Simulation summary

AsIMg2 (P3m1) ((10-10) biaxial strain, ε = -1.5%) was studied in GGA-PBE, where its E_strained − E_unstrained equals 3.481 meV atom⁻¹ and its average in-plane stress (tensile positive) equals -1.382 GPa.
Within GGA-PBEsol, GeN2OSi (P2_1) ((100) biaxial strain, ε = -1%) is found to have an E_strained − E_unstrained of 1.975 meV atom⁻¹ and an average in-plane stress (tensile positive) of -2.296 GPa.
Cs2I3Rb (I4/mmm) (+3% uniaxial deformation along [001], cell otherwise fixed) was studied in MACE-MPA-0+D3(BJ) (machine-learned potential), where its E_strained − E_unstrained equals 3.461 meV atom⁻¹ and its uniaxial tensile stress (negative in compression) equals 0.649 GPa.
YZnPO (R-3m) (-0.8% biaxial strain in the (10-10) plane) was studied in GGA-PBEsol, where its E_strained − E_unstrained equals 1.447 meV atom⁻¹ and its average in-plane stress (tensile positive) equals -1.736 GPa.
Within SevenNet-l3i5 (machine-learned potential), Co5CuRu (P-6m2) (+3.6% shear deformation between [0001] and [1-100]) is found to have an E_strained − E_unstrained of 3.138 meV atom⁻¹ and a shear stress component of 2.353 GPa.
Within PET-OMat-S (machine-learned potential), NiCu3 (Cmmm) (+2.4% biaxial strain in the (100) plane, other dimensions held) is found to have an E_strained − E_unstrained of 14.28 meV atom⁻¹ and an average in-plane stress (tensile positive) of 7.785 GPa.
Ruddlesden-Popper Sr2SnO4 (I4/mmm) (-0.8% biaxial strain in the (110) plane) was studied in rigid-ion Morse (force field), where its E_strained − E_unstrained equals 1.317 meV atom⁻¹ and its average in-plane stress (tensile positive) equals -1.780 GPa.
InGaAl2P4 (P-42m) (-2.4% uniaxial strain along [001]) was studied in GGA-PBE, where its E_strained − E_unstrained equals 2.980 meV atom⁻¹ and its uniaxial tensile stress (negative in compression) equals -1.733 GPa.
FeNiPdPt (R3m) ((10-10) biaxial strain, ε = -1%) was studied in PET-OMat-S (machine-learned potential), where its E_strained − E_unstrained equals 2.583 meV atom⁻¹ and its average in-plane stress (tensile positive) equals -3.072 GPa.
perovskite-type BGdRh3 (-3.6% uniaxial deformation along [001], cell otherwise fixed) was studied in MACE-MPA-0 (machine-learned potential), where its E_strained − E_unstrained equals 19.46 meV atom⁻¹ and its uniaxial tensile stress (negative in compression) equals -12.14 GPa.
Se3W (P-42_1m) ((001) biaxial strain, ε = +1.6%) was studied in GFN1-xTB (tight binding) (remark: doubtful: it relaxed to a cell whose proportions differ from the given one's by over 8%), where its E_strained − E_unstrained equals 0.843 meV atom⁻¹ and its average in-plane stress (tensile positive) equals 0.260 GPa.
Ge2Si3 (R-3m) ((11-20) biaxial strain, ε = +3%) was studied in GGA-PBE, where its E_strained − E_unstrained equals 20.42 meV atom⁻¹ and its average in-plane stress (tensile positive) equals 4.894 GPa.
Al3Ni2Y (P6/mmm) ((11-20) biaxial strain, ε = -1.5%) was studied in PET-OMat-S (machine-learned potential), where its E_strained − E_unstrained equals 4.990 meV atom⁻¹ and its average in-plane stress (tensile positive) equals -3.441 GPa.
A two-dimensional (2D) nanosheet of MoS4W (uniaxially strained by -0.75% along a shortest lattice vector) was studied in MACE-MPA-0 (machine-learned potential), where its E_strained − E_unstrained equals 0.776 meV atom⁻¹ and its uniaxial stress (tension positive) equals -1.130 N/m.
Bi2ClO4Y (P4/mmm) ((110) biaxial strain, ε = +2.25%) was studied in PET-OMat-S+D3(BJ) (machine-learned potential), where its E_strained − E_unstrained equals 8.054 meV atom⁻¹ and its average in-plane stress (tensile positive) equals 3.348 GPa.
Mg7N6Si (Ibam) ((001) biaxial strain, ε = -1.6%) was studied in GGA-PBE, where its E_strained − E_unstrained equals 4.685 meV atom⁻¹ and its average in-plane stress (tensile positive) equals -4.012 GPa.
Within PET-OMAD-S (machine-learned potential), Hg2Se3TeZn2 (Pm) (-1.2% [100] uniaxial strain) is found to have an E_strained − E_unstrained of 0.968 meV atom⁻¹ and a uniaxial tensile stress (negative in compression) of -0.941 GPa.
Within GGA-PBEsol, NASICON-type CaO24P6Ti4 (+2.25% uniaxial deformation along [0001], cell otherwise fixed) is found to have an E_strained − E_unstrained of 2.574 meV atom⁻¹ and a uniaxial tensile stress (negative in compression) of 3.324 GPa.
LiAgF2 (R-3m) (-3% uniaxial strain along [1-100], other dimensions held) was studied in GGA-PBE, where its E_strained − E_unstrained equals 2.798 meV atom⁻¹ and its uniaxial tensile stress (negative in compression) equals -2.473 GPa.
BaO6SrTi2 (Fm-3m) (+1.5% [111] uniaxial strain) was studied in CHGNet 0.3.0 (machine-learned potential), where its E_strained − E_unstrained equals 1.924 meV atom⁻¹ and its uniaxial tensile stress (negative in compression) equals 3.235 GPa.
Cd2SSe (P3m1) ((0001) biaxial strain, ε = -1.5%) was studied in GGA-PBE, where its E_strained − E_unstrained equals 3.328 meV atom⁻¹ and its average in-plane stress (tensile positive) equals -1.279 GPa.
BaCaTi2O6 (P4/mmm) (-1.6% uniaxial strain along [110]) was studied in r2SCAN meta-GGA, where its E_strained − E_unstrained equals 3.132 meV atom⁻¹ and its uniaxial tensile stress (negative in compression) equals -4.920 GPa.
Within rigid-ion Morse (force field), cubic O3SrTi (Pm-3m) ((110) biaxial strain, ε = +1.6%) is found to have an E_strained − E_unstrained of 6.583 meV atom⁻¹ and an average in-plane stress (tensile positive) of 5.327 GPa.
Within DFT-LDA, Al2NP (P3m1) ((10-10) biaxial strain, ε = +1.2%) is found to have an E_strained − E_unstrained of 2.851 meV atom⁻¹ and an average in-plane stress (tensile positive) of 2.748 GPa.